Simulation summary

With rev-vdW-DF2, we obtain for the reaction MoO(PhEt)* → Mo(PhEt)* + O* on Mo(111) (PhEt: ethylbenzene) (remark: this method puts whole depositions too far uphill) a ΔE_rxn (species adsorbed separately) of -0.01 eV.
With RPBE//rev-vdW-DF2, we obtain for dissociation of adsorbed cyclo[CCCH2CH2CCHCH2CH] into cyclo[CCCH2CH2CCCH2CH]* and H* on Ru(0001) (remark: not checked against measurements) a ΔE_rxn (species adsorbed separately) of -0.32 eV.